Computed values

| formula | space group | case | theory | remark | surface energy [J/m²] |
|---|---|---|---|---|---|
| SnNbS2 | P21/c | (100) surface | r²SCAN+rVV10 | - | 0.24 |
| Sr3Cl2F4(111) surface | Amm2, orthorhombic | - | r²SCAN+rVV10 | - | 0.52 |
| Nb35WN18(11-1) surface | Cm, monoclinic | - | DFT-r2SCAN | - | 2.78 |
| δ′-Ti2N(001) surface | - | - | DFT-PBEsol | - | 2.18 |
| Pb7SnTe8(110) surface | Fm-3m, cubic | - | r²SCAN+rVV10 | - | 0.42 |
| Sr16Sn7TeO32(001) surface | P2/m, monoclinic | - | DFT-r2SCAN | - | 0.84 |
| Zn7PtTa16O48(010) surface | C2/m, monoclinic | - | DFT-r2SCAN | - | 1.11 |
| Mg2In2SeS4(0001) surface | P-3m1, trigonal | - | r²SCAN+rVV10 | - | 0.13 |
| CaCuO2 | P4/mmm | (112) surface | DFT-r2SCAN | may be polar | 1.82 |
| RbBaAu3(010) surface | Cmcm, orthorhombic | - | DFT-r2SCAN | - | 0.11 |
| CsNbTeO6 | Imma | (011) surface | DFT-r2SCAN | - | 1.11 |
| LaY3Hf2Ta2N10 | Amm2 | (013) surface | DFT-r2SCAN | - | 1.31 |
| CuZn7Ta16O48(001) surface | C2/m, monoclinic | - | DFT-r2SCAN | - | 1.39 |
| PdCuSb2(20-21) surface | P-3m1, trigonal | - | DFT-r2SCAN | - | 0.73 |
| CeB2(10-11) surface | P6/mmm, hexagonal | - | DFT-r2SCAN | - | 1.67 |
| Zr7SnO16(1-10) surface | P-1, triclinic | - | DFT-r2SCAN | - | 1.18 |
| Cs2Ba(20-23) surface | P6_3/mmc, hexagonal | - | r²SCAN+rVV10 | - | 0.17 |
| OsIr2(051) surface | Immm, orthorhombic | - | r²SCAN+rVV10 | - | 3.48 |
| CdAl2SiSb4 | I-42m | (103) surface | r²SCAN+rVV10 | - | 0.74 |
| CaAl2As2(20-21) surface | P6_3/mmc, hexagonal | - | r²SCAN+rVV10 | may be polar | 1.00 |
| Hf2(OH)2C | R-3m | (0001) surface | r²SCAN+D4 | - | 0.16 |
| La2GaSe | Cmcm | (010) surface | DFT-r2SCAN | - | 0.57 |
| Ca2Hf9P12 | C2/m | (13-3) surface | DFT-r2SCAN | - | 0.81 |
| K5NaLiAl3Ge2O12(111) surface | P1, triclinic | - | DFT-r2SCAN | - | 0.86 |
| SnTe3(113) surface | P4/mmm, tetragonal | - | r²SCAN+rVV10 | - | 0.36 |
| AgMg26Se26At(21-31) surface | R3m, rhombohedral | - | DFT-r2SCAN | may be polar | 0.67 |
| Ni6RuZn | P4/mmm | (113) surface | DFT-r2SCAN | - | 2.24 |
| VMnP | P4/nmm | (110) surface | r²SCAN+rVV10 | - | 1.97 |
| Ti2V2AlC3 MAX phase(10-12) surface | - | - | DFT-r2SCAN | - | 2.45 |
| Ca24Sn4O31S(100) surface | P4mm, tetragonal | - | DFT-r2SCAN | - | 0.71 |
| HfNi3 | P63/mmc | (10-10) surface, no spin | DFT-r2SCAN | - | 2.47 |
| ZrBr2(21-2) surface | P-1, triclinic | - | r²SCAN+rVV10 | - | 0.28 |